Calculated properties

At the PBE+D3(BJ) level, 2H β-GaSe shows a unit cell dimension a of 3.771 Å, a c of 15.94 Å, a volumetric mass density of 5.032 g/cm3, a mean nearest-neighbor separation of 2.460 Å and an avg. interlayer spacing of 7.969 Å. In the lab, it shows a = 3.749, c = 15.907 Å and a density of 5.03 g/cm³ (hexagonal).
At the PBE level, the (110) surface plane of CoNiAl2 intermetallic in P4/mmm (4.1-Å-thick slab) shows an E_surf of 1.88 J m⁻².
At the PBEsol level, the manganese iron phosphide MnFeP2 in Pmn21 shows a theoretical E_gap of 0.00 eV.
At the PBE level, the (11-20) surface plane of lanthanum silver oxide LaAgO2 in P63/mmc (7.7-Å-thick slab) shows a mean nearest-neighbor separation of 2.103 Å, a height difference between the highest and lowest nuclei in the film of 5.413 Å and a shortest interatomic distance d_min of 2.023 Å.
At the PBEsol level, the (100) surface of InGa2N3 in Cmc21 (9.9 Å film) shows a theoretical direct band gap of 1.266 eV.
At the PBE level, Ga substituting for Si in Ge3Si3N8 in R3 (1 in 6) shows an energy of substitution of 2.69 eV.
At the PBE+D3(BJ) level, a neutral carbon interstitial in nevskite (BiSe) (36-site supercell) (remark: doubtful: the moment doesn't fit the electron count, so bands are partly filled on this k-mesh) shows a total spin moment per cell of 1.555 μB and a maximum atom-resolved spin moment of 0.211 μB.
At the r2SCAN level, the (010) surface plane of beta-AuSe (7.5-Å-thick slab) shows a work function Φ of 5.24 eV.
According to PBE, the titanium chromium nitride Ti2CrN3 in Immm has a unit cell dimension a of 2.986 Å, a b-axis lattice constant of 4.219 Å, a c of 8.885 Å, a volumetric mass density of 5.631 g/cm3, a mean nearest-neighbor separation of 2.079 Å and a shortest interatomic distance d_min of 2.070 Å.
At the HSE06 level, a sheet of MoS2 (under -2.4% of biaxial strain in its plane) shows a theoretical maximum bandgap in the neighbourhood of the Fermi energy of 2.493 eV and a theoretical gap between the highest occupied and lowest unoccupied levels of 2.493 eV.
According to r2SCAN, nitrogen substituting for oxygen (next to 1 Hf and 2 Zr) in ordered Hf0.25Zr0.5Ti0.25O2 in C222 (x_N = 4.17%) (remark: doubtful) has a maximum atom-resolved spin moment of 0.536 μB.
According to PBE, a (001) film of LaTe (about 10 Å thick) has a unit cell dimension a of 4.585 Å, a mean nearest-neighbor separation of 3.150 Å and a thickness t measured between outermost atomic centres of 6.858 Å.
According to PBEsol, Al2B2PN3 in Pm has a volumetric mass density of 3.213 g/cm3, a mean nearest-neighbor separation of 1.733 Å, a unit cell dimension a of 5.074 Å, a b-axis lattice constant of 2.813 Å, a c of 5.382 Å and a conventional unit cell angle β of 91.37 deg.
At the PBE level, a neutral gallium-on-arsenic antisite in gallium arsenide GaAs in I-4m2 (biaxially strained by -2% in the (001) plane, cell of 32 atoms) (remark: doubtful: the moment doesn't fit the electron count, so bands are partly filled on this k-mesh) shows a total spin moment per cell of 0.887 μB and a maximum atom-resolved spin moment of 0.088 μB.
According to PBE+D3, the (010) surface plane of ordered In0.2Ga0.4Al0.4As in Cm (6.2-Å-thick slab) has an electron affinity of 4.74 eV.
According to PET-OMAD-S+D3(BJ) (machine-learned potential), ordered HfS1.5Se0.5 in Cm has a formation energy per atom of -1.61 eV per atom.
According to r2SCAN, a neutral H interstitial in GeSi5N8 in R-3m (28-atom cell) has a theoretical maximum bandgap in the neighbourhood of the Fermi energy of 2.511 eV and a theoretical gap between the highest occupied and lowest unoccupied levels of 0.000 eV.
According to MACE-MPA-0 (machine-learned potential), P substituting for S in Nb2SSe3 in P3m1 (1 in 4) (remark: doubtful: it includes the strain energy of another functional's geometry) has an energy of substitution of 1.95 eV.
According to HSE06@PBE, a nanosheet of Li2TeO3 in C2/c (N = 2 layers) has a theoretical direct band gap of 4.901 eV.
At the PBE level, a neutral cobalt vacancy (14-fold site) in strontium cobalt oxide Sr2Co2O5 in P4/mmm (pure-element reservoirs, 36-atom supercell) shows a defect formation energy of 2.25 eV.
At the PBEsol level, a neutral Ni vacancy in Ni2MnSi in Fm-3m (32-atom cell) shows a mean outward NN displacement Δr around the defect of -0.108 Å and a max. displacement of host atoms of 0.223 Å.
According to r2SCAN, the (11-20) surface plane of ZnGeO3 ilmenite (10.0-Å-thick slab) has a VBM depth below vacuum of 7.62 eV.
At the r2SCAN level, ordered AgSbTe0.5Se1.5 in I4/mmm shows an average volume per atom of 24.6 Å³/atom.
According to HSE06@PBE, the (100) surface plane of ordered Mg0.5Zn0.5F2 in P-421m (9.5-Å-thick slab) has a VBM depth below vacuum of 10.93 eV.
According to PBEsol, the (001) surface of HfTiO4 in C2/m (14.5 Å film) has a VBM depth below vacuum of 6.89 eV.
At the RPBE level, the (11-20) surface plane of AgRu intermetallic in P-6m2 (4.0-Å-thick slab) shows an average DOS within approximately ±0.2 eV of the Fermi level of 1.634 states/eV per atom.
According to rVV10, the (0001) surface plane of NbMo2 intermetallic in P-3m1 (11.2-Å-thick slab) has a work function Φ of 4.19 eV.
According to rVV10, GeAlAsSe in P4/mmm (remark: doubtful) has an average vF of 7.667 10⁵ m/s.
At the PBE level, the (001) surface plane of rock-salt BiY in Fm-3m (15.8-Å-thick slab) shows a mean nearest-neighbor separation of 3.119 Å, a height difference between the highest and lowest nuclei in the film of 12.97 Å and a shortest interatomic distance d_min of 3.054 Å.
At the r2SCAN level, a neutral Cl vacancy in CaCl2 in Fm-3m (24-atom cell) shows a mean outward NN displacement Δr around the defect of -0.015 Å and a max. displacement of host atoms of 0.075 Å.
According to PBEsol, the (100) surface plane of ThCr2Si2-type Co2ScSi2 (3.7-Å-thick slab) has an E_surf of 2.39 J m⁻².
At the PBE level, a (111)-cut slab of Fe3Pt intermetallic (slab thickness of about 9 Å) shows a work function Φ of 4.82 eV.